Simulation summary

* CsKAgP in P2$_1$/m, monoclinic: r2SCAN+rVV10 Bader volume averaged over Cs sites 36.4 Å^3, Bader volume averaged over K sites 22.3 Å^3, Bader volume averaged over Ag sites 26.9 Å^3, Bader volume averaged over P sites 36.9 Å^3
* K$_2$Li$_2$ZrO$_4$ in C2/m, monoclinic: DFT (r2SCAN) Bader volume averaged over K sites 18.1 Å^3, Bader volume averaged over Li sites 2.7 Å^3, Bader volume averaged over Zr sites 10.3 Å^3, Bader volume averaged over O sites 16.1 Å^3